Computed values

rhombohedral NbSeSH (R3m), -4.5% uniaxial strain along [11-20]
functional: HSE06+D3
remark: doubtful
CBM effective mass: 0.61 m0